DFT results

isolated neutral Ga–Hf diatomic system, lowest electronic state found, head-on collision, vs. center-of-mass energy
functional: scalar-relativistic ωB97M-V
remark: not checked against measurements
distance of closest approach (at 300 eV): 0.877 Å
distance of closest approach (at 1000 eV): 0.657 Å
distance of closest approach (at 3000 eV): 0.481 Å